{"compound": "α-cristobalite SiO2(101) with 4.9 single silanols per nm²", "system": "O atom (in F4HO2W; bonded to H and O; donating an H bond to O) of the adsorbed product of the step O-WF5* + H2O2 → O-WF4(OOH)* + HF (earlier: WF6 binds at O-H and loses F as HF), coverage 0.61 per nm²", "method": "r²SCAN+rVV10", "remark": "the product may have lower forms", "bonded O–H distance [Å]": 0.99, "bond length d(O-O) [Å]": 1.39, "H-to-acceptor separation in the H bond donated to oxygen [Å]": 1.74, "vertical position with respect to the top non-H surface atom prior to adsorption [Å]": 2.1}